Calculated properties

Formula  System  Functional  Remark  Desorption energy E_des of the volatile product [eV]
a-SiO2 (4.1 OH/nm²)  etch step (*O)Si(OH)3 + H2O(g) → *OH + Si(OH)4(g) (H2O breaking the last Si-O back bond; once the site has reacted with 2 H2O), at the Si that starts bonded to O at 1.61, O at 1.61, O at 1.63 and O at 1.65 Å, whose 1.63 Å bond breaks, 1.45 nm² cell  r2SCAN+rVV10  not checked against measurements; a better way to the gas may need less; one patch of a glass that a learned potential made; one site of one small amorphous model; the surface is metastable, as it has a lower form  1.42